First-principles data

crystal	symmetry	system	method	remark	substitution energy E_sub [eV]
Ru5NiAl6	P4/mmm	iron on the ruthenium site (Fe_Ru) (site 3 of 3), 1 out of 20	LDA	doubtful: it includes the strain energy of another functional's geometry	0.81
InGa6As6Sb	Cm	cadmium on the gallium site (Cd_Ga) (site 5 of 6), 1 out of 18	HSE06	doubtful: it includes the strain energy of another functional's geometry	1.11
CdI2-type SiS2	P-3m1	Br substituting for S, 1 in 36	r2SCAN+rVV10	-	0.67
Sr6TaO8	Fm-3m	lead on the strontium site (Pb_Sr), 1 out of 12	r2SCAN+SOC	doubtful: it includes the strain energy of another functional's geometry	2.20
GeSi5C5Sn	Pm	bismuth on the tin site (Bi_Sn), 1 out of 4	r2SCAN	-	2.68
NaAuO2	P2_1/m	lithium on the sodium site (Li_Na), 1 out of 8	MACE-MPA-0 (machine-learned potential)	-	0.14
AgCuHgGeSe4	I-4	indium on the mercury site (In_Hg), 1 out of 4	MACE-MPA-0 (machine-learned potential)	-	-0.53
Ga7AsSb6	Imm2	tin on the antimony site (Sn_Sb) (site 3 of 3), 1 out of 12	r2SCAN+rVV10+SOC	doubtful: it includes the strain energy of another functional's geometry	0.71
Cd6ZnS7	F222	gallium on the cadmium site (Ga_Cd) (site 1 of 3), 1 out of 12	HSE06	doubtful: it includes the strain energy of another functional's geometry	1.22
YCuTe2	P2/m	antimony on the tellurium site (Sb_Te) (next to 2 Cu), 1 out of 16	PET-MAD-S 1.6+D3(BJ) (machine-learned potential)	-	1.30
InGaPSb	P-4m2	Ge substituting for Sb (next to 4 Ga), 1 in 8	r2SCAN	-	0.59
PdIn2	C2/m	germanium on the indium site (Ge_In) (11-fold site), 1 out of 24	HSE06	-	0.51
Ni2GeO4	I4_1/amd	iron on the nickel site (Fe_Ni), 1 out of 8	r2SCAN	-	-0.16
Ni3Si	Pm-3m	platinum on the nickel site (Pt_Ni), 1 out of 24	HSE06	doubtful: it includes the strain energy of another functional's geometry	-0.20
SrMnP	P4/nmm	rhenium on the manganese site (Re_Mn), 1 out of 8	SevenNet-0 (machine-learned potential)	-	0.66
MgLaRhSi2	I-4m2	bismuth on the silicon site (Bi_Si), 1 out of 10	optB86b-vdW	doubtful: it includes the strain energy of another functional's geometry	0.76